Si₂N₂O (space group Cmc2₁), C(N), charge -1, C1 symmetry by HSE06 at r²SCAN's lattice → average distance between the defect C atom and 3 neighboring Si atoms 1.738 Å